Calculated properties

r2SCAN gives Li<sub>2</sub>TaNbO<sub>6</sub> (R3, #146) (remark: doubtful: it includes the strain energy of another functional's geometry) an energy of mixing from LiTaO3 and LiNbO3 in the R3c structure of 2.192 meV/atom.